DFT results

Within r2SCAN+U, Fr2WF6 (I4/mmm) is found to have an electron mass (in the ab plane) of 14 m_e.

Within r2SCAN+U, K2Co(SeO3)2 (C2/m) is found to have a volume of 14.8 Å³/atom.

ZrAgZn10 (Pmmm) was studied in DFT-r2SCAN, where its absorption of a small sphere in water (400 to 700 nm) equals 9.2 μm²/μm³ and its absorption of a small sphere in water (700 to 1350 nm) equals 5.0 μm²/μm³.

Within DFT-r2SCAN, Y2Pd3AgAl4 (P-4m2) is found to have a width of hyperbolic range of 0.00 eV and a mean interband ε2 from 800 to 2500 nm of 35.

Within r2SCAN+rVV10, Ca4PCl5 (C2/m) is found to have an energy above hull of 19 meV/atom, a cohesive energy of 4.38 eV/atom and a density of 2.29 g/cm³.

FeCoRh2 (P4/mmm) was studied in DFT-r2SCAN, where its reflectance (450 nm) equals 60 %, its reflectance (550 nm) equals 56 %, its reflectance (633 nm) equals 57 % and its reflectance (650 nm) equals 57 %.

Within DFT-r2SCAN, ZrNb2Tc3 (P4/mmm) is found to have an electrons per atom (filled shells, Zr 4d) of 3.0, a band centre from the Fermi level (filled shells, Zr 4d) of -2.19 eV, an electrons per atom (filled shells, Nb 4d) of 4.1, a band centre from the Fermi level (filled shells, Nb 4d) of -2.65 eV, an electrons per atom (filled shells, Tc 4d) of 6.2 and a band centre from the Fermi level (filled shells, Tc 4d) of -2.22 eV.

W2MoMn5B2 (P4/mbm) was studied in DFT-r2SCAN, where its states at Fermi level with spin-orbit coupling equals 0.59 per eV per atom.

Within DFT-r2SCAN, UTaN2 (Pnma) is found to have a mean Bader basin volume (U) of 16.3 Å³, a mean Bader basin volume (Ta) of 13.0 Å³ and a mean Bader basin volume (N) of 10.7 Å³.

TaNb6Zn (Pm-3) was studied in DFT-r2SCAN, where its elastic constant (C11) equals 250 GPa, its elastic constant (C12) equals 136 GPa and its elastic constant (C44) equals 52.8 GPa.

CsK3ZnBi2 (P63/mmc) was studied in r2SCAN+rVV10, where its mean Bader charge (Cs) equals 0.67 e, its mean Bader charge (K) equals 0.74 e, its mean Bader charge (Zn) equals -0.09 e and its mean Bader charge (Bi) equals -1.40 e.

Within DFT-r2SCAN, Rh2CrGa (I4/mmm) is found to have a mean Bader basin volume (Rh) of 16.6 Å³, a mean Bader basin volume (Cr) of 9.8 Å³ and a mean Bader basin volume (Ga) of 11.3 Å³.

Ta2Ru5SiB2 (P4/mbm) was studied in DFT-r2SCAN, where its interband ε2 (3 eV) equals 21 and its interband ε2 (5 eV) equals 15.

Within r2SCAN+U, Ba3Fe2O5Br2 (I213) is found to have a field gradient Vzz (Br) of -6.57 ×10²¹ V/m², a field gradient's asymmetry (Br) of 0.00, a quadrupole coupling size (Br) of 49.0 MHz and a highest NQR line (Br) of 24.5 MHz.

Within r2SCAN+rVV10, Cs2LiScSb2 (Ibam) is found to have a mean Bader charge (Cs) of 0.69 e, a mean Bader charge (Li) of 0.87 e, a mean Bader charge (Sc) of 1.55 e and a mean Bader charge (Sb) of -1.90 e.

K3InSi2O7 (P63/mmc) was studied in DFT-HSE06, where its theoretical band gap equals 4.98 eV.

HfZrTiNi2Pd2As4 (Pm) was studied in DFT-r2SCAN, where its shear modulus equals 65.2 GPa, its Young's modulus equals 170 GPa, its Poisson ratio equals 0.30, its density equals 8.67 g/cm³, its hydrostatic bulk modulus equals 141 GPa and its universal anisotropy index equals 0.12.

Within DFT-r2SCAN, SrLa3Co (Cmmm) is found to have a mean Bader charge (Sr) of 0.82 e, a mean Bader charge (La) of 0.31 e and a mean Bader charge (Co) of -1.75 e.

Gd2Pd2O5 (P42/m) was studied in DFT-r2SCAN, where its electron mass (in the ab plane) equals 2.0 m_e and its electron mass (along c) equals 1.2 m_e.

Within DFT-r2SCAN, Sr2Pd2In (C2/c) is found to have a permittivity at 633 nm (ε1) of -7.1 and a permittivity at 633 nm (ε2) of 13.

FrNiPS4 (I4/mcm) was studied in DFT-HSE06, where its theoretical least direct gap equals 3.10 eV, its theoretical band gap with spin-orbit coupling equals 2.99 eV and its theoretical least direct gap with spin-orbit coupling equals 3.09 eV.

Within DFT-HSE06, TiVMo2O6 (R3) is found to have a sizes of the largest moments within atomic spheres (V) of 2.02 μB and a sizes of the largest moments within atomic spheres (Mo) of 1.66 μB.

Within DFT-r2SCAN, Ti6RhIr (Cmmm) is found to have a states at Fermi level with spin-orbit coupling of 0.57 per eV per atom and a cohesive energy with spin-orbit coupling of 5.45 eV/atom.

Within r2SCAN shifted to the HSE06 gap, AgIrS2 (R-3m) is found to have a theoretical onset above band gap of 0.30 eV, an onset of direct absorption at 10 per μm of 2.39 eV, a direct absorption at 589 nm of 0.00 per μm and an efficiency of an ideal solar cell 0.5 μm thick by direct absorption of 16.3 %.

Ca2GeB2O7 (P-421m) was studied in DFT-r2SCAN, where its bulk over shear modulus equals 1.72, its longitudinal sound speed equals 8.26 km/s, its transverse sound speed equals 4.72 km/s, its mean sound speed equals 5.25 km/s, its Debye temperature equals 713 K and its minimum lattice thermal conductivity equals 2.1 W/(m K).

Within DFT-r2SCAN, Mg5In2Sn2 (C2/m) is found to have a volume of 24.1 Å³/atom.

Within DFT-r2SCAN, Nb2Fe2BiSb (Pm) is found to have an electron density of states mass of 0.55 m_e, an effective density of conduction states at 300 K of 1e+19 per cm³, a distance to the next conduction band of 0.03 eV, a hole mass of 1.1 m_e, a hole density of states mass of 3.1 m_e and an effective density of valence states at 300 K of 1.4e+20 per cm³.

Cs2LiSbBr6 (Fm-3m) was studied in r2SCAN+rVV10, where its mean Bader charge (Cs) equals 0.86 e, its mean Bader charge (Li) equals 0.91 e, its mean Bader charge (Sb) equals 1.46 e and its mean Bader charge (Br) equals -0.68 e.

Within r2SCAN+U shifted to the HSE06 gap, PbIn2UBr8 (P-1) is found to have a refractive index at 589 nm (at 35° from a) of 2.03, a refractive index at 589 nm (at 11° from c) of 2.16 and a refractive index at 589 nm (at 39° from b) of 2.38.

Within DFT-r2SCAN, CoZn (P4/mmm) is found to have an energy of formation of 0.01 eV/atom.

CsTcF8 (P4/nmm) was studied in DFT-HSE06, where its theoretical least direct gap equals 2.62 eV and its theoretical band gap with spin-orbit coupling equals 2.62 eV.

Within DFT-r2SCAN, Ba2Au5Ge2 (P4/mmm) is found to have a states at Fermi level with spin-orbit coupling of 0.37 per eV per atom.